DFT-PBEsol run on rhombohedral β-CCuNS, uniaxial [112̄0] strain of +2% finished: static relative permittivity = 5.7